Computed values

low-density non-crystalline InGaZnO₄ (mass density 5.53 g/cm³), Zn atom (bonded to 3 O; 3.21 Å from the defect) at interstitial H (charge +1; as a hydroxyl; nearest metals Zn at 2.4 Å, Ga at 2.6 Å, Ga at 2.6 Å, In at 3.1 Å and Zn at 3.2 Å)
functional: LAK on r²SCAN geometries
remark: such values missed their lab check; a learned potential made the glass; the sign means little, as η is near 1
nuclear quadrupole coupling constant C_Q of ⁶⁷Zn: 48.1 MHz